DFT results

crystal	symmetry	method	computed band gap Eg [eV]	experiment
Na2Ti6O13	C2/m	vdW-DF-cx	3.05	band gap 3.5 eV (powder)